DFT results

## tetragonal ScPt4Zn3 [I4/mmm]
r2SCAN meta-GGA results
unscreened plasma energy of free electrons: 4.50 eV
least unscreened plasma energy over polarisations: 4.37 eV
lowest plasmon: 12.86 eV
plasmonic quality −ε1/ε2 at 633 nm: 0.05
sunlight absorbed by an opaque piece: 40 %
daylight through a 10 nm film: 20 %

## triclinic C13H21NO2 [P-1]
r2SCAN+rVV10 results
electrons per atom (filled shells, N 2p): 4.0
band centre from the valence band top (filled shells, N 2p): -6.76 eV

## orthorhombic CsLiCeO3 [Cmcm]
r2SCAN meta-GGA results
field gradient Vzz (Cs): 10.1 ×10²¹ V/m²
field gradient's asymmetry (Cs): 0.41
quadrupole coupling size (Cs): 0.837 MHz
highest NQR line (Cs): 0.176 MHz
field gradient Vzz (Li): 0.144 ×10²¹ V/m²
field gradient's asymmetry (Li): 0.74

## tetragonal Cu2CoSnSe4 (copper cobalt tin selenide) [I-4]
r2SCAN meta-GGA results
hole mass (in the ab plane): 0.85 m_e
hole mass (along c): 0.56 m_e

## triclinic BaAg2SiTeSe3 [P1]
r2SCAN+rVV10 results
hole mass (at 15° from the normal to the ab plane): 0.27 m_e
hole mass (at 19° from b): 0.34 m_e
hole mass (at 17° from [10−1]): 0.61 m_e

## monoclinic La3Ag3In [C2/m]
r2SCAN meta-GGA results
electrons per atom (filled shells, In 5s): 1.3
band centre from the Fermi level (filled shells, In 5s): -5.63 eV
electrons per atom (filled shells, In 5p): 2.4
band centre from the Fermi level (filled shells, In 5p): -1.84 eV

## monoclinic RbTl3Br8 [C2/m]
r2SCAN+rVV10 results
field gradient Vzz (Rb): -4.24 ×10²¹ V/m²
field gradient's asymmetry (Rb): 0.35
quadrupole coupling size (Rb): 13.7 MHz
highest NQR line (Rb): 6.98 MHz

## MgIn8Ga2 [Cmmm]
r2SCAN meta-GGA results
quadrupole coupling size (Ga): 5.04 MHz
highest NQR line (Ga): 2.54 MHz